[DFT-PBEsol] SrCaTi2O6 [I-42m], +1.5% shear deformation between [100] and [001] (remark: doubtful): hole effective mass (harmonic mean over directions) = 2.143 m₀
[PET-OMAD-S (machine-learned potential)] Al3Ga3N4Sb2 [Amm2] (remark: doubtful: it includes the strain energy of another functional's geometry): formation energy = -0.27 eV atom⁻¹
[WC] Au4Ga7Al [Amm2]: mean density of states in a window of roughly ±0.4 eV centred on EF = 0.287 states/eV per atom
[DFT-PBEsol] FeCo2CSn [P4/mmm], +3.38% shear deformation between [001] and [110]: mean density of states in a window of roughly ±0.2 eV centred on EF = 0.852 states/eV per atom, spin polarization near the Fermi level = -1.19 %, largest single-site spin moment (m_max) = 1.118 μB
[MACE-MPA-0 (machine-learned potential)] CdZnSn4O10 [Amm2]: VRH shear modulus G = 44.28 GPa, E_Hill = 119.4 GPa, Poisson's ratio νH in the Hill approximation = 0.348, polycrystalline longitudinal sound velocity = 5.632 km s⁻¹, transverse sound velocity vt of the polycrystalline aggregate = 2.721 km s⁻¹, θD from the mean sound velocity = 376.9 K
[PET-OMat-S (machine-learned potential)] PbSi3C2Ge2 [R3m]: cell volume per atom = 16.9 Å³ per atom
[HSE06@PBE] GaTe, free-standing 2D crystal: calculated Eg (direct) = 2.288 eV
[PET-OMat-S (machine-learned potential)] ZrNbTi2Ge2Si6 [C2]: lowest optical-branch frequency at the BZ center (negative for an imaginary mode) = 139.1 cm^-1
[SevenNet-l3i5 (machine-learned potential)] CuSbSeTe [P3m1]: cell volume per atom = 27.1 Å³ per atom
[PET-OMAD-S (machine-learned potential)] Ge2SiN4 [Pm], +1% uniaxial strain along [010]: cell volume per atom = 11.8 Å³ per atom
[DFT-PBEsol] defect chalcopyrite CdAl2S4 [I-4], (110)-plane biaxial strain: +1%: calculated Eg (direct) = 2.790 eV [experiment: unstrained CdAl2S4 (tetragonal, I-4): band gap = 4.2 eV (approximate)]
[DFT-PBEsol] ordered Sn0.5Si0.5O2 [P2_1], (010)-plane biaxial strain: -1%: longest Si–X distance (X = first-shell neighbor) = 1.643 Å, ε⊥ (normal to the (010) plane) = 0.237 %